hexagonal Sc5Pt9Si7 [P-6] (wavelength: 633, thickness: 10) was studied in r²SCAN, where its CIELAB b* equals 2, its chroma C* equals 2, its solar absorptance of a flat surface equals 50 %, its luminous transmittance in daylight (10 nm film) equals 20 %, its spectral bandwidth of optical hyperbolicity equals 0.00 eV and its ΔR between polarizations at 633 nm equals 2 points.